[HSE] (010)-oriented Ga2AsSb surface in Pmn21, film 16.7 angstroms in thickness: mean nearest-neighbour (NN) spacing = 2.506 Å, extent of the slab's atomic coordinates along the surface normal = 15.18 Å, minimum interatomic distance = 2.436 Å
[HSE] (010)-oriented CaZnAs surface in C2/m, film 10.5 angstroms in thickness: mean nearest-neighbour (NN) spacing = 2.655 Å, extent of the slab's atomic coordinates along the surface normal = 8.637 Å, minimum interatomic distance = 2.450 Å
[r²SCAN] (100)-oriented CaAg2Ga surface in Pnma, film 3.9 angstroms in thickness: mean nearest-neighbour (NN) spacing = 2.705 Å, extent of the slab's atomic coordinates along the surface normal = 2.963 Å, minimum interatomic distance = 2.610 Å
[r2SCAN+D3(BJ)] W2Mo3Se10 in Cm, sheet, 1 layer: mean nearest-neighbour (NN) spacing = 2.526 Å, thickness t measured between outermost atomic centres = 3.322 Å, a-axis lattice constant = 3.303 Å, cell length b = 28.61 Å
[r²SCAN] (10-11)-oriented Cu2SnP2 surface in P-3m1, film 8.8 angstroms in thickness: mean nearest-neighbour (NN) spacing = 2.373 Å, extent of the slab's atomic coordinates along the surface normal = 6.627 Å, minimum interatomic distance = 2.262 Å
[r²SCAN] (10-10)-oriented Nb2PtGa3 surface in P63/mmc, film 8.9 angstroms in thickness: mean nearest-neighbour (NN) spacing = 2.598 Å, extent of the slab's atomic coordinates along the surface normal = 7.992 Å, minimum interatomic distance = 2.364 Å
[HSE] (11-20)-oriented MgCd3Se3Te surface in P3m1, film 10.9 angstroms in thickness: mean nearest-neighbour (NN) spacing = 2.620 Å, extent of the slab's atomic coordinates along the surface normal = 9.719 Å, minimum interatomic distance = 2.506 Å
[r²SCAN] (001)-oriented rock salt silver bromide surface, film 14.2 angstroms in thickness: mean nearest-neighbour (NN) spacing = 2.857 Å, extent of the slab's atomic coordinates along the surface normal = 11.76 Å, minimum interatomic distance = 2.806 Å
[HSE] (010)-oriented SrAu2SiSe4 surface in I222, film 19.3 angstroms in thickness: mean nearest-neighbour (NN) spacing = 2.437 Å, extent of the slab's atomic coordinates along the surface normal = 18.53 Å, minimum interatomic distance = 2.291 Å
[r²SCAN] (100)-oriented YNi4Sb2 surface in P42/mnm, film 11.1 angstroms in thickness: mean nearest-neighbour (NN) spacing = 2.501 Å, extent of the slab's atomic coordinates along the surface normal = 11.30 Å, minimum interatomic distance = 2.293 Å
[r²SCAN] (100)-oriented Au2SnBi surface in Pmmn, film 4.4 angstroms in thickness: mean nearest-neighbour (NN) spacing = 2.744 Å, extent of the slab's atomic coordinates along the surface normal = 2.919 Å, minimum interatomic distance = 2.700 Å
[r²SCAN] Hf6In2N in P-3m1, (0001) surface, 20.4 Å film: mean nearest-neighbour (NN) spacing = 2.428 Å, extent of the slab's atomic coordinates along the surface normal = 18.21 Å, minimum interatomic distance = 2.203 Å
[r²SCAN] (11-20)-oriented Y4PtZn2Al surface in R-3m, film 12.4 angstroms in thickness: mean nearest-neighbour (NN) spacing = 2.959 Å, extent of the slab's atomic coordinates along the surface normal = 10.24 Å, minimum interatomic distance = 2.779 Å
[r²SCAN] VCr2Pt8 in Immm, (001) surface, 5.8 Å film: mean nearest-neighbour (NN) spacing = 2.619 Å, extent of the slab's atomic coordinates along the surface normal = 3.819 Å, minimum interatomic distance = 2.549 Å
[r²SCAN] (100)-oriented LaNb2Al4 surface in I4/mmm, film 7.0 angstroms in thickness: mean nearest-neighbour (NN) spacing = 2.744 Å, extent of the slab's atomic coordinates along the surface normal = 6.029 Å, minimum interatomic distance = 2.648 Å
[GGA-PBEsol] ZrTiPd2, slab model of the (110) surface, film thickness ~13 Å, plane indexed on the ordered lattice, Pt replacing the outermost Pd atoms: mean nearest-neighbour (NN) spacing = 2.671 Å, thickness t measured between outermost atomic centres = 11.12 Å, first-neighbor distance from a substitutional site to the film's host atoms = 2.502 Å
[r²SCAN] TaNb7 in I4/mmm, (100) surface, 9.2 Å film: mean nearest-neighbour (NN) spacing = 2.753 Å, extent of the slab's atomic coordinates along the surface normal = 6.832 Å, minimum interatomic distance = 2.728 Å
[HSE] Tl2Cu2GeTe4 in Fmm2, (110) surface, 16.5 Å film: mean nearest-neighbour (NN) spacing = 2.755 Å, extent of the slab's atomic coordinates along the surface normal = 15.75 Å, minimum interatomic distance = 2.556 Å
[r²SCAN] (001)-oriented TiSnS4 surface in P21/c, film 9.1 angstroms in thickness: mean nearest-neighbour (NN) spacing = 2.336 Å, extent of the slab's atomic coordinates along the surface normal = 9.238 Å, minimum interatomic distance = 2.059 Å
[HSE] (11-20)-oriented RbNbCl6 surface in R-3m, film 9.6 angstroms in thickness: mean nearest-neighbour (NN) spacing = 2.478 Å, extent of the slab's atomic coordinates along the surface normal = 8.428 Å, minimum interatomic distance = 2.321 Å
[r²SCAN] (11-20)-oriented Sn2Ge3C surface in P3m1, film 3.9 angstroms in thickness: mean nearest-neighbour (NN) spacing = 2.226 Å, extent of the slab's atomic coordinates along the surface normal = 3.202 Å, minimum interatomic distance = 1.878 Å
[r²SCAN] Ti3Zn2Ga in Cmmm, (100) surface, 4.0 Å film: mean nearest-neighbour (NN) spacing = 2.668 Å, extent of the slab's atomic coordinates along the surface normal = 2.027 Å, minimum interatomic distance = 2.650 Å
[GGA-PBEsol] (110)-oriented Ru2Co2CuAl5 surface in P4/mmm, film 4.2 angstroms in thickness: mean nearest-neighbour (NN) spacing = 2.470 Å, extent of the slab's atomic coordinates along the surface normal = 2.263 Å, minimum interatomic distance = 2.419 Å
[r2SCAN+rVV10] CoSI in C2/m, sheet, 2 layers: mean nearest-neighbour (NN) spacing = 2.333 Å, thickness t measured between outermost atomic centres = 9.213 Å, average spacing between adjacent layers = 6.113 Å